Simulation summary

rhombohedral La2OsI2 in R-3m, no. 166 | GGA-PBE | formation energy: -0.79 eV/atom
cubic Li2CaGe in F-43m, no. 216 | r²SCAN | formation energy: -0.43 eV/atom